Computed values

anatase TiO2 with 2 Gd for Ti and 1 O vacancy in 16 formula units (lowest arrangement found, stress-free) was studied in HSE06 on r²SCAN+rVV10 geometries (remark: the same calculation in r2SCAN+rVV10 missed its lab check; the rutile cell is partly reconstructed; the rutile cell can't hold a distortion that may lower it; the anatase cell is probably only metastable; these methods wrongly put other TiO2 phases below rutile), where its energy difference ΔE relative to the rutile structure equals -85.8 meV per formula unit.

anatase-type TiO2 containing 1 oxygen vacancy and 2 Ti-site Bi for every 12 formula units (lowest arrangement found, stress-free) was studied in GGA-PBEsol (remark: the same calculation in r2SCAN+rVV10 missed its lab check; the rutile cell is partly reconstructed; the rutile cell can't hold a distortion that may lower it; the anatase cell is partly reconstructed; these methods wrongly put other TiO2 phases below rutile), where its energy difference ΔE relative to the rutile structure equals -93.5 meV per formula unit.

Ti-site co-substituted α-PbO2-type TiO2 (1 In + 1 Ta, 8-f.u. cell) (lowest arrangement found, stress-free) was studied in GGA-PBEsol (remark: the same calculation in r2SCAN+rVV10 missed its lab check; these methods wrongly put other TiO2 phases below rutile; the α-PbO2-type cell's phonons weren't tested), where its energy difference ΔE relative to the rutile structure equals -40.9 meV per formula unit.

Within HSE06 on r²SCAN+rVV10 geometries, Ti-site co-substituted α-PbO2-type TiO2 (1 Bi + 1 Ta, 8-f.u. cell) (lowest arrangement found, stress-free) (remark: the same calculation in r2SCAN+rVV10 missed its lab check; the α-PbO2-type cell is partly reconstructed; these methods wrongly put other TiO2 phases below rutile; the α-PbO2-type cell's phonons weren't tested) is found to have an energy difference ΔE relative to the rutile structure of -55.2 meV per formula unit.

Within r²SCAN+rVV10, anatase-phase TiO2 with 1 Mg substituted for Ti and 2 H inserted interstitially in a cell of 16 formula units (lowest arrangement found, stress-free) (remark: this method missed its lab check; the rutile cell can't hold a distortion that may lower it; these methods wrongly put other TiO2 phases below rutile) is found to have an energy difference ΔE relative to the rutile structure of 20.1 meV per formula unit.

anatase-phase TiO2 with 2 In substituted for Ti and 2 Li inserted interstitially in a cell of 8 formula units (lowest arrangement found, stress-free) was studied in GGA-PBEsol (remark: the same calculation in r2SCAN+rVV10 missed its lab check; these methods wrongly put other TiO2 phases below rutile), where its energy difference ΔE relative to the rutile structure equals 22.3 meV per formula unit.

Within HSE06 on r²SCAN+rVV10 geometries, α-PbO2-type TiO2 with 2 Y for Ti and 2 Cl for O in 8 formula units (lowest arrangement found, stress-free) (remark: the same calculation in r2SCAN+rVV10 missed its lab check; the α-PbO2-type cell is probably only metastable; the α-PbO2-type cell is partly reconstructed; these methods wrongly put other TiO2 phases below rutile; the α-PbO2-type cell's phonons weren't tested) is found to have an energy difference ΔE relative to the rutile structure of -86.8 meV per formula unit.

α-PbO2-type TiO2 with 2 In for Ti and 1 O vacancy in 8 formula units (lowest arrangement found, stress-free) was studied in DFT-LDA (remark: the same calculation in r2SCAN+rVV10 missed its lab check; the α-PbO2-type cell is partly reconstructed; these methods wrongly put other TiO2 phases below rutile; the α-PbO2-type cell's phonons weren't tested), where its energy difference ΔE relative to the rutile structure equals -2.7 meV per formula unit.